Simulation summary

According to GGA-PBEsol, the (11-20) surface of In5PAs4 (space group R3m) (6.4 Å film) has an ionisation energy of 4.97 eV.
According to PBE+D3(BJ), an ultrathin sheet of Mo3S5Se (space group No. 8) (1 monolayer) (remark: doubtful) has an ionisation energy of 5.91 eV.
At the HSE06@PBE level, the (0 0 1) surface of NaZnF3 (sodium zinc fluoride) (space group No. 62) (5.4 Å thick film) shows an ionisation energy of 9.14 eV.
According to TPSS, a (101)-cut slab of RbInTe2 (ca. 8 Å thick, outermost rubidium exchanged for gold) has an ionisation energy of 5.27 eV.
At the GGA-PBE level, the (1 1 0) surface of chalcopyrite copper gallium diselenide (5.9 Å thick film) shows an ionisation energy of 5.08 eV.
According to r2SCAN meta-GGA, the (1 0 0) surface of WRuO4 (space group No. 113) (9.5 Å thick film) has an ionisation energy of 5.80 eV.
According to GGA-PBE, the (11-20) surface of Mg2Hg2S3Se (space group R3m) (6.3 Å film) has an ionisation energy of 5.88 eV.
At the GGA-PBE level, the (1 0 0) surface of GeSi2 (space group No. 119) (H-passivated thin film, t = 3.9 Å) shows an ionisation energy of 5.06 eV.
At the PBE+D3(BJ) level, the (1 0 0) surface of SnSiO4 (space group No. 31) (7.5 Å thick film) (remark: doubtful: the cell's symmetry or starting geometry may have kept it from a lower structure) shows an ionisation energy of 6.45 eV.
At the LDA+U level, the (11-20) surface of MgZn4S5 (space group R3m) (3.9 Å film) shows an ionisation energy of 6.73 eV.
According to r2SCAN meta-GGA, the (0001) surface of alpha-quartz SiO2 (space group P3221) (5.5 Å film) has an ionisation energy of 8.59 eV. Experimentally, SiO2 (amorphous) has an ionisation energy of 9.4 eV.
According to LDA+SOC, an ultrathin sheet of 2H-tin disulfide (space group No. 164) (1 monolayer) has an ionisation energy of 6.93 eV. Experiment gives SnS2 (P-3m1) an ionisation energy of 6.44 eV (single crystal, 300 K, slight surface contamination, possible band bending, XPS).